DFT results

| crystal | case | functional | result |
|---|---|---|---|
| h-BN | pair made of a boron-site vacancy and carbon substituting for boron, at the experimental lattice constant, q = 0, point group Cs | RPBE | d_min(C–N) at the defect 1.312 Å |
| β-Si3N4(0001) slab terminated by 6.0 NH2 and 6.0 NH per square nanometer of surface | C atom (in a molecule with no bond to the surface; bonded to N and 3 C) of intact adsorbed Ta(NtBu)(NEt2)3, 0.67 nm⁻² coverage | r²SCAN+rVV10 | length of the C–N bond 1.44 Å; minimum bond distance r_min(C–C) 1.53 Å; longest C–C bond length 1.54 Å; vertical offset Δz from the highest non-H atom of the pre-adsorption surface 3.7 Å |